EuPt2Si2 (P4/nmm) | DFT (r2SCAN) | bulk modulus K: 140 GPa
SrNiZnP2 (P4/nmm), no spin | DFT (r2SCAN) | bulk modulus K: 72 GPa
Co2VGe (Fm-3m) | DFT (r2SCAN) | bulk modulus K: 222 GPa
FeNiBe6 (Pmmm) | DFT (r2SCAN) | bulk modulus K: 154 GPa
Au3In2Sn4 (Imm2) | DFT (r2SCAN) | bulk modulus K: 73 GPa
ZrNb2B6 (P6/mmm) | DFT (PBE) | bulk modulus K: 270 GPa
Li7Pd2As3 (P3m1) | DFT (r2SCAN) | bulk modulus K: 64 GPa
NaYCu2O4 (P4/mmm) | r²SCAN+rVV10 | bulk modulus K: 118 GPa
Li2Cd2Se3 (P-4m2), no spin | DFT (r2SCAN) | bulk modulus K: 44 GPa
Co2AlSi2 (P-3m1) | DFT (r2SCAN) | bulk modulus K: 197 GPa
PtSi2As2 (P21) | r²SCAN+rVV10 | bulk modulus K: 128 GPa
SbAs2 (P-3m1) | DFT (r2SCAN) | bulk modulus K: 34 GPa